{"compound": "F out-diffusion at the W(100) surface", "system": "1.2 F atoms/nm², from its most stable site up to 2.15 Å deep to that on the surface", "method": "rev-vdW-DF2 + harmonic transition-state theory", "remark": "not checked against measurements", "decadic logarithm of the 200 °C rate coefficient in s⁻¹": 7.9, "decadic logarithm of the 300 °C rate coefficient in s⁻¹": 8.6, "decadic logarithm of the 400 °C rate coefficient in s⁻¹": 9.1}